| Formula | Case | Method | min. optical phonon freq. at Γ (imag. as negative) [cm⁻¹] |
|---|---|---|---|
| infinite-layer CaCuO<sub>2</sub> | +3% biaxial strain in the (100) plane | hybrid DFT (HSE06) | 102.3 |